Q: What does r²SCAN+U+rVV10 give for (H3O)Fe(H5O2)F5·2H2O [#7]?
A: The O–H nearest-neighbor distance is 0.98 angstrom, the H–F nearest-neighbor distance is 1.52 angstrom and the Fe–F nearest-neighbor distance is 1.91 angstrom.

Q: What does r²SCAN+U give for CrVO3 [#2]?
A: The V–O nearest-neighbor distance is 1.96 angstrom and the Cr–O nearest-neighbor distance is 1.97 angstrom.